{"compound": "amorphous SiO2 surface with a Si-CH3 density of 4.1 nm⁻²", "system": "(cyclopentadienyl)tris(dimethylamido)hafnium adsorbed, 1.45 nm² supercell", "method": "transition-state theory on optB88-vdW//r2SCAN+rVV10", "remark": "not checked against measurements; one patch of a glass that a learned potential made; the slab may have a lower form", "Arrhenius activation energy of molecular desorption (250 °C) [eV]": 0.94, "log10 of the rate constant of molecular desorption in s⁻¹ (150 °C)": 7.5, "log10 of the rate constant of molecular desorption in s⁻¹ (250 °C)": 9.6, "log10 of the rate constant of molecular desorption in s⁻¹ (350 °C)": 11.1, "log10 of the rate constant of molecular desorption in s⁻¹ (450 °C)": 12.1}